Calculated properties

HSE06 on r²SCAN geometries gives a Zn atom (bonded to 4 O at 1.90 to 2.05 Å) in non-crystalline InGaZnO4 (no defects, quench #7) (remark: such values missed their lab check; a learned potential made the glass; the sign means little, as η is near 1) a ⁶⁷Zn NMR quadrupolar coupling parameter C_Q of 19.6 MHz.